Compound & Space group & Case & Theory & Remark & Surface energy [J/m²] \\
\hline
Nd$_{11}$Au$_{4}$In$_{9}$(1 2 0) slab & Cmmm, orthorhombic & - & DFT (r2SCAN) & - & 1.02 \\
SrPd4As2 & Cmmm & (041) surface & DFT (r2SCAN) & perhaps lowered by a distortion & 0.88 \\
CaCu4P2 & P21/c & (10-2) surface & DFT (r2SCAN) & - & 0.95 \\
SbSiTe3 & R-3 & (0001) surface & DFT (r2SCAN) & - & 0.04 \\
La$_{3}$Pd$_{2}$Sn$_{3}$(0 4 1) slab & Cmcm, orthorhombic & - & DFT (r2SCAN) & - & 0.87 \\
Au$_{2}$Al$_{3}$(01-12) slab & P-3m1, trigonal & - & DFT (r2SCAN) & - & 0.86 \\
Au$_{2}$ZnAl$_{2}$(0 1 1) slab & Pmmn, orthorhombic & - & DFT (r2SCAN) & perhaps lowered by a distortion & 1.00 \\
Cu$_{5}$Ag(0 0 1) slab & P4/mmm, tetragonal & - & DFT (r2SCAN) & - & 1.26 \\
Y$_{2}$GeAs(1 3 1) slab & Cmcm, orthorhombic & - & DFT (r2SCAN) & - & 1.05 \\
SbPO4 & P21/c & (100) surface & r2SCAN+rVV10 & - & 0.29 \\
Ti2W2C3 & C2/m & (101) surface & DFT (r2SCAN) & - & 2.28 \\
monazite-type bismuth orthoarsenate(0 1 1) slab & - & - & DFT (r2SCAN) & - & 0.43 \\
AuTl$_{8}$(1 1 0) slab & I4/mmm, tetragonal & - & DFT (PBEsol) & - & 0.29 \\
Ca$_{3}$Ga$_{2}$Sn$_{2}$SiO$_{12}$(1 1 0) slab & I4$_{1}$/acd, tetragonal & - & DFT (r2SCAN) & - & 2.12 \\
CuSiAsS & R3m & (01-18) surface & DFT (r2SCAN) & may be polar & 0.70 \\
TaNbB(0 0 1) slab & Cmcm, orthorhombic & - & r2SCAN+rVV10 & - & 3.42 \\
Freon 13(1 3 0) slab & Cmc2$_{1}$, orthorhombic & - & r2SCAN+rVV10 & - & 0.10 \\
lead-tin yellow type I (Pb$_{2}$SnO$_{4}$) & P4$_{2}$/mbc, tetragonal & (1 1 0)-oriented surface & DFT (r2SCAN) & - & 0.35 \\
Hf$_{3}$GeO$_{8}$(1 1 0) slab & I-42m, tetragonal & - & r2SCAN+rVV10 & - & 1.92 \\
Ba$_{3}$Ag$_{3}$Au$_{2}$(21-30) slab & P-62m, hexagonal & - & DFT (r2SCAN) & - & 0.55 \\
C3S(21-32) slab & P6$_{3}$mc, hexagonal & - & DFT (r2SCAN) & perhaps lowered by a distortion & 1.38 \\
TaMo4 & I4/m & (321) surface & DFT (r2SCAN) & - & 3.33 \\
LiCa$_{3}$Ni(1 0 0) slab & P2$_{1}$/m, monoclinic & spin-unpolarized & DFT (r2SCAN) & - & 0.46 \\
Mg$_{2}$CdSe$_{3}$(1 1 0) slab & Cmc2$_{1}$, orthorhombic & - & r2SCAN+rVV10 & - & 0.53 \\
Ca$_{2}$W$_{3}$O$_{8}$(0 1 0) slab & Cm, monoclinic & - & r2SCAN+rVV10 & - & 1.86 \\
PdAs2O6 & P-31m & (10-10) surface & DFT (r2SCAN) & - & 1.22 \\
SmTh$_{3}$N$_{4}$(1 0 0) slab & Pm-3m, cubic & - & DFT (r2SCAN) & - & 1.22 \\
TiV$_{2}$Mo$_{3}$B$_{4}$(0 0 1) slab & Amm2, orthorhombic & - & DFT (r2SCAN) & - & 3.86 \\
Sc$_{4}$HfN$_{5}$(1 1 0) slab & I4/mmm, tetragonal & - & DFT (r2SCAN) & - & 1.47 \\
In$_{2}$V$_{2}$O$_{7}$(1 1 1) slab & Fd-3m, cubic & - & DFT (r2SCAN) & - & 0.80 \\
NiAs$_{2}$O$_{6}$(10-12) slab & P-31m, trigonal & - & DFT (r2SCAN) & - & 0.91 \\
hedenbergite (CaFeSi$_{2}$O$_{6}$) & - & (0 1 0)-oriented surface & DFT (r2SCAN) & - & 0.93 \\